r²SCAN on r²SCAN+rVV10 geometries gives an F atom (in C4F5; bonded to C; F-C 1.36 Å; one of 4 alike) of reacted hexafluorobutadiene (split into C5H3F5 (with CH3 from the slab, with no bond to the surface) and F (on Si)) on a-SiO2 with CH3 bonded to surface Si at 4.1 groups/nm² (adsorbate coverage of 0.69 per nm²) (remark: one small patch, and a learned potential made the glass; other products may be lower) a net Bader charge of the fluorine atom in the ground state of -0.67 e, an atoms-in-molecules (AIM) charge on F with the core vacancy present and its charge counted of 0.05 e, a Bader electrons gained by the adsorbate upon core-hole creation (overestimates the charge transfer) of 0.12 and a range of initial-state F 1s core-level shifts among like atoms (max − min) of 0.12 eV.

PBEsol on r²SCAN geometries predicts that Au solute in Mo2N (#141) (chemical potentials bounded by the elemental phases or spontaneous vacancy formation, competing compounds not considered) (remark: the same calculation in r2SCAN missed its lab check; the host's order may not be its lowest; the perfect host can distort, which makes this less sure; may not be converged with the cell's size; this route is in doubt) has a Q (V_Mo mechanism, equilibrium, Mo-rich, from the most stable site) of 2.84 eV and a Q (V_Mo mechanism, equilibrium, N-rich, from the most stable site) of 2.55 eV.

PBEsol + Landauer transport gives tin at a Σ3 (110) twist grain boundary in body-centered cubic molybdenum (Mo-site substitution, solute areal density 4.75 nm⁻²) (remark: the same calculation in r2SCAN missed its lab check on pure metals' clean boundaries; may not be converged) a Δγ_GB (specific resistance change from the clean GB) of 0.597 fΩ m², a specific resistance (resistance × area) of 1.34 fΩ m², a ⟨R⟩, average electron reflection probability of 61.6 % and a G/A (Landauer) of 0.4603 ×10¹⁵ S/m².

rev-vdW-DF2 gives the O-on-Se substitutional defect in suspended monolayer 2H-WSe2 subjected to 2% equibiaxial tension (remark: not checked against measurements) a neutral defect formation energy referenced to O2 gas and solid Se of -1.54 eV.

DFT (r2SCAN) gives an O atom (neighbours Ga at 1.90 Å (which has 3 O), Zn at 1.93 Å (3 O), Zn at 2.03 Å (4 O), Zn at 2.22 Å (6 O); 2.54 Å from the defect) at an O vacancy (charge +1; the missing O was bonded to 2 Ga and 2 Zn; nearest metals Ga at 1.8 Å, Ga at 1.8 Å, Zn at 2.3 Å, Zn at 2.4 Å and Zn at 3.5 Å) in amorphous gallium zinc oxide with an atomic Ga:Zn ratio of 1:1 (remark: not checked against measurements; a learned potential made the glass; this form is never the stable one in HSE06) an isotropic component of the ¹⁷O hyperfine tensor of -78.0 MHz, a smallest-magnitude principal value of the ¹⁷O hyperfine tensor of -61.0 MHz, an intermediate-magnitude principal component of the oxygen-17 hyperfine interaction of -62.0 MHz and a principal ¹⁷O HFCC (largest in magnitude) of -110 MHz.

r²SCAN+rVV10 gives barium-doped HfO2 in the polar Pca2_1 phase, Ba on 3.12% of cation sites with compensating V_O on 1.56% of O sites ((111) film, ε_xx = ε_yy = -1%, single SQS cell (Hf31BaO63)) a V per cation of 33.00 Å³, an avg. polar displacement of anions vs. ideal fluorite lattice sites of 0.298 Å and a mean biaxial stress (tension positive) of -4.3 GPa.

r²SCAN+rVV10 predicts that AlN in the wurtzite structure with 12.5% Mg and 12.5% Hf cation substitution and sequential dopant filling of adjacent basal planes (relaxed lattice, Al36Mg6Hf6N48 simulation cell, single ferroelectric domain) (remark: not checked against measurements) has a piezoelectric modulus e33 of 1.32 C/m2, a piezoelectric modulus e31 of -0.47 C/m2, a piezoelectric modulus e15 of -0.43 C/m2 and an effective piezoelectric stress coefficient e31,f of a clamped film of -0.93 C/m2.

r²SCAN+rVV10 predicts that SiH2(NMe2)2 adsorbed on bare Ir(111) (coverage 0.98 per nm², intact) (remark: at best metastable, as a reacted form is lower in r2SCAN+rVV10) has a d_min(H_ads-Ir_surf) of 2.11 Å, a largest Δd(C-H) on adsorption of 0.036 Å, a largest Δd(Si-N) on adsorption of 0.020 Å and a largest Δd(C-N) on adsorption of -0.018 Å.